Simulation summary

We ran r²SCAN+rVV10 on the etch step *Hf + *NH2 + HF(g) + NH3(g) → *Hf-F + NH3(g) + NH3(g) (HF turning NH2 into NH3, with NH3 as the proton's relay) on aminated monoclinic HfO2(001), with 3.8 bridging NH2 and 3.8 bridging OH per nm² (1.06 nm² cell) (remark: the surface is metastable, as it has a lower form) and found that its Hf-F distance at the transition state (a bond that the reaction forms) is 2.08 Å, its N-H distance at the transition state (a bond that the reaction forms, shorter of two) is 1.05 Å, its N-H distance at the transition state (a bond that the reaction forms, longer of two) is 1.54 Å, its F-H distance at the transition state (a bond that the reaction breaks) is 1.61 Å, its N-H distance at the transition state (a bond that the reaction breaks) is 1.14 Å and its N-Hf distance at the transition state (a bond that the reaction breaks, shorter of two) is 2.32 Å.
We ran r²SCAN+rVV10 on the etch step (*O)2HfF2 + HF(g) → (*O)HfF3 + *OH (HF breaking the Hf-O back bond; once the site has reacted with 1 HF; Hf in place of the reacting Si atom; the site also has a dative bond to *OH) on α-cristobalite SiO2(101) with 4.9 single silanols per nm² (1.63 nm² cell) (remark: the saddle covers only part of the step) and found that its Hf-F distance at the transition state (a bond that the reaction forms) is 2.19 Å, its O-H distance at the transition state (a bond that the reaction forms) is 1.28 Å, its F-H distance at the transition state (a bond that the reaction breaks) is 1.11 Å, its Hf-O distance at the transition state (a bond that the reaction breaks) is 2.11 Å and its lower bound on the transition state's imaginary frequency is 345 cm-1.